DFT results

[r2SCAN] Sn₇C [P4̄3m]: cell parameter a = 6.196 angstrom, ρ_calc = 5.885 g cm⁻³, nearest-neighbor distance averaged over all atoms = 2.506 angstrom, shortest center-to-vertex distance in the Sn coordination polyhedron = 2.313 angstrom, longest Sn bond length in the first coordination shell = 2.828 angstrom
[PBEsol] Mn₂FeAl [F4̄3m] (remark: doubtful): atomic volume = 11 Å³/atom
[PET-OMat-S (machine-learned potential)] TiNbGaAl [Pmmm], +2% biaxial strain in the (100) plane: strain energy = 5.108 meV/atom, average in-plane stress (tensile positive) = 2.215 GPa
[HSE06] Cs₂PoBrCl₅ [I4mm], +2% biaxial strain in the (100) plane: calculated E_g^dir = 4.160 eV
[HISS] Y₆Zn₂AlIn₃ [I4mm]: atomic volume = 25 Å³/atom
[PBEsol] SrLa2TiO6 [R-3]: hole effective mass (harmonic mean over directions) = 1.535 m₀, arithmetic mean of the Voigt and Reuss shear moduli = 47.88 GPa, VRH Young's modulus = 124.6 GPa, elastic stiffness constant C11 = 220.2 GPa, elastic stiffness constant C12 = 93.72 GPa
[PET-OMAD-S (machine-learned potential)] γ-CuI [F4̄3m], at 0.5 GPa: compression modulus = 51 GPa; vs expt.: CuI (F-43m) at ambient pressure: bulk modulus = 35.5 GPa
[EAM (force field)] Ta₂W₂Cu [C2/m]: compression modulus = 188 GPa
[HSE06] Cd₂SeS [P3m1]: atomic volume = 27 Å³/atom
[HISS+SOC] LiLa2AuO2Te2 [P-4m2], on the lattice of LiLa2AuO2Se2: calculated E_g^dir = 2.296 eV
[PBEsol] Ir₂CuZn [P4mm]: atomic volume = 13 Å³/atom
[rVV10] 1T-NbTe₂ [P3̄m1], at 0.5 GPa: lowest q = 0 optical phonon frequency ν_opt (minus sign if imaginary) = 104.4 1/cm
[PBEsol] AlVO₄ [F4̄3m]: lowest q = 0 optical phonon frequency ν_opt (minus sign if imaginary) = 25.88 1/cm
[r2SCAN] Ba2LaZrO6 [C2/m], -2.4% uniaxial strain along [010]: atomic volume = 17 Å³/atom
[r2SCAN] ZrTa₂Ga₄ [I4/mmm]: ρ_calc = 10.26 g cm⁻³, nearest-neighbor distance averaged over all atoms = 2.659 angstrom, cell parameter a = 6.571 angstrom, unit-cell parameter c = 5.488 angstrom, ⟨d⟩ from the Zr site to its 4 NNs = 2.826 angstrom
[r2SCAN] Li₂InCl₃ [P4̄m2], at 4 GPa: atomic volume = 20 Å³/atom